{"compound": "baddeleyite-type HfO2", "system": "phosphorus-on-oxygen substitution, charge +2, spin 1/2, on the O site with 3 Hf at a mean 2.08 Å, about C1 symmetry, nucleus: O with 1 P at 1.69 Å and 3 Hf at 2.20 to 2.26 Å, 1.69 Å from the atom with the most spin", "method": "DD-PBE0 on HSE06 geometries", "remark": "this charge is never the stable one", "isotropic ¹⁷O hyperfine coupling a [MHz]": -15.2, "axial ¹⁷O hyperfine coupling b (A∥ = a + 2b) [MHz]": -11.2, "quadrupole coupling eQVzz/h of ¹⁷O [MHz]": -4.77, "net spin on the atom (in its Voronoi cell) [electrons]": 0.065}
{"compound": "alpha-quartz SiO2", "space_group": "P3_221", "system": "copper–boron complex (Cu_i–B_Si), charge -1, spin 1/2, about C2 symmetry, nucleus: O with 1 B at 1.51 Å, 1 Si at 1.61 Å and 1 Cu at 2.07 Å, 2.07 Å from the atom with the most spin, mean of 2 alike", "method": "r²SCAN on HSE06 geometries", "remark": "this charge is never the stable one; in a test radical the isotropic part was over 25% off the all-electron value", "isotropic ¹⁷O hyperfine coupling a [MHz]": -13.9, "axial ¹⁷O hyperfine coupling b (A∥ = a + 2b) [MHz]": -2.45}
{"compound": "ordered Hf0.5Zr0.5O2", "space_group": "Pc", "system": "vacancy–nitrogen complex (Va_O–N_O), polar orthorhombic phase, Hf and Zr in alternate (001) planes, charge 0, spin 1/2, on the O site with 1 Hf and 2 Zr at a mean 2.11 Å and the O site with 2 Hf and 2 Zr at a mean 2.19 Å, about C1 symmetry, nucleus: O with 2 Hf at 2.04 to 2.13 Å and 1 Zr at 2.16 Å, 3.19 Å from the atom with the most spin", "method": "PBEsol on HSE06 geometries", "isotropic ¹⁷O hyperfine coupling a [MHz]": -10.7, "axial ¹⁷O hyperfine coupling b (A∥ = a + 2b) [MHz]": -3.48, "quadrupole coupling eQVzz/h of ¹⁷O [MHz]": 1.15, "net spin on the atom (in its Voronoi cell) [electrons]": 0.047}
{"compound": "θ-Al2O3", "space_group": "C2/m", "system": "vacant aluminum site, charge +2, spin 3/2, on the Al site with 4 O at a mean 1.77 Å, about C1 symmetry, nucleus: O with 3 Al at 1.80 to 1.96 Å, 2.98 Å from the atom with the most spin", "method": "HSE06 hybrid DFT", "remark": "a lower, rearranged state exists; the state is in doubt; the ground state is unsure", "isotropic ¹⁷O hyperfine coupling a [MHz]": -14.3, "axial ¹⁷O hyperfine coupling b (A∥ = a + 2b) [MHz]": -27.6, "quadrupole coupling eQVzz/h of ¹⁷O [MHz]": -7.15, "field-gradient asymmetry η": 0.41, "net spin on the atom (in its Voronoi cell) [electrons]": 0.504, "net s spin on the atom (in its PAW sphere) [electrons]": 0.009}
{"compound": "ZnGaInO4", "space_group": "P2/m", "system": "vacancy–lithium complex (Va_O–Li_Zn), Ga and Zn ordered in rows, charge 0, spin 1/2, on the O site with 3 In and 1 Zn at a mean 2.12 Å, about Cs symmetry, nucleus: O with 1 Ga at 1.98 Å and 3 In at 2.19 to 2.23 Å, 2.19 Å from the atom with the most spin, mean of 2 alike", "method": "HSE06 hybrid DFT", "remark": "this charge is never the stable one", "isotropic ¹⁷O hyperfine coupling a [MHz]": -79.8, "axial ¹⁷O hyperfine coupling b (A∥ = a + 2b) [MHz]": -9.81, "quadrupole coupling eQVzz/h of ¹⁷O [MHz]": -1.71, "field-gradient asymmetry η": 0.43, "net spin on the atom (in its Voronoi cell) [electrons]": 0.067, "net s spin on the atom (in its PAW sphere) [electrons]": 0.009}
{"compound": "beta-Ga2O3", "space_group": "C2/m", "system": "vacancy of Ga, charge +2, spin 3/2, on the Ga site with 4 O at a mean 1.84 Å, about C1 symmetry, nucleus: O with 1 O at 1.31 Å, 6.47 Å from the atom with the most spin", "method": "HSE06 hybrid DFT", "remark": "a lower, rearranged state exists; the state is in doubt; the ground state is unsure", "isotropic ¹⁷O hyperfine coupling a [MHz]": -18.1, "axial ¹⁷O hyperfine coupling b (A∥ = a + 2b) [MHz]": -35.3, "quadrupole coupling eQVzz/h of ¹⁷O [MHz]": 16.6, "field-gradient asymmetry η": 0.73, "net spin on the atom (in its Voronoi cell) [electrons]": 0.627, "net s spin on the atom (in its PAW sphere) [electrons]": 0.011}